UScS3 in Cmcm, As substituting for S (site 1 of 2), 8.33% As / DFT-PBEsol / density of states within about 0.4 eV of the Fermi level: 1.283 states/eV per atom / spin polarisation near the Fermi level: 82.08 % / net spin moment of the cell: 9.321 μB / largest spin moment on one atom: 2.003 μB
tetragonal LaIr2B2N in I4/mmm / DFT (LDA) / density of states within about 0.4 eV of the Fermi level: 0.194 states/eV per atom
cubic NbV4In in F-43m, neutral Nb on the In site (Nb_In), cell size N_atoms = 24 / DFT-r2SCAN / density of states within about 0.4 eV of the Fermi level: 1.115 states/eV per atom
orthorhombic Zr2TiGaC in Cmcm / TM / density of states within about 0.4 eV of the Fermi level: 0.745 states/eV per atom
Heusler NbRu2Al / DFT-PBEsol / density of states within about 0.4 eV of the Fermi level: 0.124 states/eV per atom
hexagonal Ta4GaC3 in P6_3/mmc, substitutional N on the C site (NC) (site 1 of 2), dopant: N, 16.7% / vdW-DF-C09 / density of states within about 0.4 eV of the Fermi level: 0.311 states/eV per atom
orthorhombic CrZrTaC3 in Imm2, substitutional S on the C site (SC) (site 1 of 3), substitution level 1/15 / HSE12 / density of states within about 0.4 eV of the Fermi level: 0.104 states/eV per atom / spin polarisation near the Fermi level: -47.58 % / net spin moment of the cell: 13.07 μB / largest spin moment on one atom: 2.544 μB
trigonal PtPbAsO6 in P312 / DFT-r2SCAN / density of states within about 0.4 eV of the Fermi level: 0.318 states/eV per atom
Hf5Zr2N2 in C2/m / DFT-PBEsol / density of states within about 0.4 eV of the Fermi level: 0.857 states/eV per atom
AuAg2Sn in P4/mmm / DFT-PBEsol / density of states within about 0.4 eV of the Fermi level: 0.308 states/eV per atom
Zr5AlC2 in P-6m2, Sn substituting for Al, 1 in 4 / BEEF-vdW / density of states within about 0.4 eV of the Fermi level: 0.567 states/eV per atom
tetragonal LaRh2P2 in P4/nmm, neutral La monovacancy (VLa), cell size N_atoms = 40 / DFT-HSE06 / density of states within about 0.4 eV of the Fermi level: 0.408 states/eV per atom
orthorhombic Sr2MgAg3Bi4 in C222, substitutional Ca on the Sr site (CaSr), substitution level 1/6 / HISS / density of states within about 0.4 eV of the Fermi level: 0.107 states/eV per atom
Y6Al2N in Fm-3m, neutral H interstitial, 36-atom cell / DFT-HSE06 / density of states within about 0.4 eV of the Fermi level: 0.673 states/eV per atom
4Hb-tantalum disulphide in P6_3/mmc / r2SCAN+D3(BJ)-ATM / density of states within about 0.4 eV of the Fermi level: 0.505 states/eV per atom
tetragonal Pd5AgSi in P4/mmm, substitutional Ni on the Pd site (NiPd) (12-fold site), substitution level 1/20 / TM / density of states within about 0.4 eV of the Fermi level: 0.688 states/eV per atom
rhombohedral Ta2V3Mo in R-3m / r2SCAN+D3(BJ) / density of states within about 0.4 eV of the Fermi level: 0.657 states/eV per atom
tetragonal Re2Al in I4/mmm / rSCAN / density of states within about 0.4 eV of the Fermi level: 0.424 states/eV per atom
tetragonal Y2CuZnAs2O2 in P-4m2 / DFT-PBEsol / density of states within about 0.4 eV of the Fermi level: 0.209 states/eV per atom
orthorhombic W3B4 in Immm / DFT-r2SCAN / density of states within about 0.4 eV of the Fermi level: 0.342 states/eV per atom
orthorhombic Ta3Nb2Ge in Cmmm / OFR2 / density of states within about 0.4 eV of the Fermi level: 0.765 states/eV per atom
tetragonal TaNb4Cu4Si4 in I4/m, substitutional Fe on the Cu site (FeCu), substitution level 1/8 / DFT-r2SCAN / density of states within about 0.4 eV of the Fermi level: 0.363 states/eV per atom / spin polarisation near the Fermi level: -13.00 % / net spin moment of the cell: 2.815 μB / largest spin moment on one atom: 2.551 μB
rhombohedral MnGa in R-3m / DFT-r2SCAN / density of states within about 0.4 eV of the Fermi level: 0.583 states/eV per atom / spin polarisation near the Fermi level: -36.26 % / largest spin moment on one atom: 3.364 μB
tetragonal MgNi3 in P-4m2, neutral Ni monovacancy (VNi) (16-fold site), cell size N_atoms = 24 / optB88-vdW / density of states within about 0.4 eV of the Fermi level: 1.032 states/eV per atom
Mg2Ge in P31m / DFT (LDA) / density of states within about 0.4 eV of the Fermi level: 0.241 states/eV per atom
orthorhombic Mo2VReTe8 in Pmm2, substitutional Br on the Te site (Br_Te) (next to 2 Mo and 1 Re), dopant: Br, 6.25% / rVV10 / density of states within about 0.4 eV of the Fermi level: 0.505 states/eV per atom / spin polarisation near the Fermi level: -10.87 % / net spin moment of the cell: 1.338 μB / largest spin moment on one atom: 0.766 μB
monoclinic Au3InBi2 in C2/m / optB88-vdW (remark: doubtful) / density of states within about 0.4 eV of the Fermi level: 0.316 states/eV per atom
Sc7BCl12 in R-3, Mg substituting for Sc (next to 6 Cl), 1 in 14 / DFT-r2SCAN / density of states within about 0.4 eV of the Fermi level: 0.399 states/eV per atom
Ta4WTe10 in Cm, neutral Ta vacancy (site 4 of 4), 45-atom cell / DFT-HSE06 / density of states within about 0.4 eV of the Fermi level: 0.502 states/eV per atom
orthorhombic distrontium copper trioxide in Immm, substitutional H on the O site (HO) (next to 2 Cu), dopant: H, 16.7% / DFT-PBEsol / density of states within about 0.4 eV of the Fermi level: 0.180 states/eV per atom
Cs2NaNbOF5 in I4mm, Ta substituting for Nb, 1 in 4 / WC / density of states within about 0.4 eV of the Fermi level: 0.295 states/eV per atom
tetragonal VIr6Rh in P4/mmm, substitutional Fe on the Ir site (Fe_Ir) (next to 8 Ir and 4 Rh), substitution level 1/24 / DFT-PBEsol / density of states within about 0.4 eV of the Fermi level: 0.928 states/eV per atom / spin polarisation near the Fermi level: -1.93 % / net spin moment of the cell: 2.734 μB / largest spin moment on one atom: 2.504 μB